r²SCAN+D3(BJ) predicts that a (001) slab of UWC2 in Pnma (16.5 Å thick film) has a density of states within about 0.2 eV of the Fermi energy of 0.875 states/eV per atom. HISS gives MnCo4Al5 in P4/mmm a density of states within about 0.2 eV of the Fermi energy of 0.253 states/eV per atom, a spin polarization near EF of -18.79 % and a largest local magnetic moment (spin contribution) of 3.416 μ_B. DFT (PBEsol) predicts that the (100) surface of YPd2Si2 in I4/mmm (8.2 Å film) (remark: doubtful) has a density of states within about 0.2 eV of the Fermi energy of 0.583 states/eV per atom. r2SCAN meta-GGA gives the (110) surface of Zr3RhN in Cmcm (12.5 Å film) a density of states within about 0.2 eV of the Fermi energy of 0.680 states/eV per atom. mBEEF predicts that a (10-10)-oriented slab of Co3AuSn2 (film thickness ~11 Å, plane indexed on the ordered lattice) has a density of states within about 0.2 eV of the Fermi energy of 0.540 states/eV per atom, a spin polarization near EF of -24.85 % and a largest local magnetic moment (spin contribution) of 1.804 μ_B. r2SCAN meta-GGA gives a sheet of Ti2PS2 in R-3m (1 layer) a density of states within about 0.2 eV of the Fermi energy of 0.465 states/eV per atom. DFT (PBEsol) predicts that Ba3CaMg2 in P4/mmm has a density of states within about 0.2 eV of the Fermi energy of 1.116 states/eV per atom, a modulus of rigidity (Hill average) of 10.02 GPa, a modulus of elasticity (Hill average) of 24.67 GPa, a stiffness matrix element C11 of 23.98 GPa, a stiffness matrix element C12 of 9.59 GPa and a stiffness matrix element C13 of 12.69 GPa. SOGGA predicts that a (110) slab of L21 MnRu2Ga (8.4 Å thick film) (remark: not the ground state) has a density of states within about 0.2 eV of the Fermi energy of 0.836 states/eV per atom, a spin polarization near EF of 28.22 % and a largest local magnetic moment (spin contribution) of 3.212 μ_B. r2SCAN meta-GGA gives Fe3PtNi2 in P4/mmm a density of states within about 0.2 eV of the Fermi energy of 0.685 states/eV per atom, a spin polarization near EF of -58.57 % and a largest local magnetic moment (spin contribution) of 3.094 μ_B. r2SCAN meta-GGA gives the (100) surface of MnNi2Zn in I4/mmm (5.6 Å film) a density of states within about 0.2 eV of the Fermi energy of 0.428 states/eV per atom, a spin polarization near EF of -26.00 % and a largest local magnetic moment (spin contribution) of 4.053 μ_B. optPBE-vdW predicts that Fe2Pd7 in Fmmm has a density of states within about 0.2 eV of the Fermi energy of 0.825 states/eV per atom, a spin polarization near EF of -58.24 % and a largest local magnetic moment (spin contribution) of 3.201 μ_B. r2SCAN meta-GGA predicts that a (100) slab of ordered W0.25Mo0.75C in Pmn21 (5.8 Å thick film) has a density of states within about 0.2 eV of the Fermi energy of 0.517 states/eV per atom. HSE12s gives a (110) slab of TiNi4Al5 in P4/mmm (6.0 Å thick film) a density of states within about 0.2 eV of the Fermi energy of 0.434 states/eV per atom. PBEsol+SOC gives a (10-10) slab of TaWCo4 in P-3m1 (4.0 Å thick film) a density of states within about 0.2 eV of the Fermi energy of 1.282 states/eV per atom, a largest local magnetic moment (spin contribution) of 0.910 μ_B and a max. abs. orbital moment on a single atom of 0.050 μ_B. BLYP predicts that CaMg5Ga2 in Immm has a density of states within about 0.2 eV of the Fermi energy of 0.378 states/eV per atom. DFT (PBEsol) gives Rh2In5 in C2/m a density of states within about 0.2 eV of the Fermi energy of 0.313 states/eV per atom, a modulus of rigidity (Hill average) of 35.50 GPa, a modulus of elasticity (Hill average) of 95.03 GPa, a Poisson's ratio (Voigt–Reuss–Hill average) of 0.338, an aggregate compressional wave velocity VP of 3.958 km s⁻¹ and a transverse elastic wave velocity in the polycrystal of 1.956 km s⁻¹.